Computed values

formula; functional; shortest N–Rh bond length between adsorbate and surface [Å]; shortest O–Rh bond length between adsorbate and surface [Å]; longest C–N bond in the adsorbed species [Å]; C–C bond length in the adsorbate [Å]; C–O bond length in the adsorbate [Å]
CH₃NC(CH₃)(O)NCH₃ adsorbed on the Rh(111) surface; rev-vdW-DF2; 2.07; 1.99; 1.56; 1.53; 1.34